HLE17 gives Ag1 In1 Te2 (space group Pca2<sub>1</sub>) a computed band gap E<sub>g</sub> of 0.2 eV. In experiments on Ag1 In1 Te2 (chalcopyrite, I-42d), the band gap is 0.96 eV.
r2SCAN meta-GGA gives L12 Fe<sub>3</sub>Ga (uniaxially strained by +1.5% along [111]) a computed band gap E<sub>g</sub> of 0.0 eV.
HSE06 hybrid DFT predicts that Ag6 Cs1 Rb1 Se4 (space group Cm) has a computed band gap E<sub>g</sub> of 0.9 eV.
HSE06 hybrid DFT predicts that Cr1 Cs2 H6 Li1 (space group P-3m1) (ferromagnetic) has a computed band gap E<sub>g</sub> of 4.7 eV.
r2SCAN meta-GGA predicts that Cr1 Li1 Te2 (space group P-3m1) (↑↑↓ spin order) has a computed band gap E<sub>g</sub> of 0.4 eV.
r2SCAN0 predicts that delafossite LaCuO<sub>2</sub> (space group R-3m) (+1.5% (11-20) biaxial strain) has a computed band gap E<sub>g</sub> of 4.8 eV.
mBEEF gives NbMoSi2C4 (space group P3m1) (P3m1 order with 40% unlike pairs) a computed band gap E<sub>g</sub> of 0.0 eV.
HSE06 hybrid DFT predicts that F4 Mn1 Zn1 (space group P2<sub>1</sub>2<sub>1</sub>2) has a computed band gap E<sub>g</sub> of 3.9 eV.
HSE06 hybrid DFT gives Li1 Nb1 Ru2 (space group Fm-3m) a computed band gap E<sub>g</sub> of 0.0 eV.
GGA-PBEsol gives Al2 Co1 Cu1 Pt2 Ti2 (space group P-4m2) (+3% shear deformation between [001] and [100]) (remark: not the ground state) a computed band gap E<sub>g</sub> of 0.0 eV.
HSE03 predicts that Al4 Ba2 Ga3 Ge1 (space group P-4m2) (+4.5% (001) biaxial strain) has a computed band gap E<sub>g</sub> of 0.0 eV.
GW (G0W0@r2SCAN) gives O2 S1 (space group Aea2) (under 2 GPa) a computed band gap E<sub>g</sub> of 6.0 eV.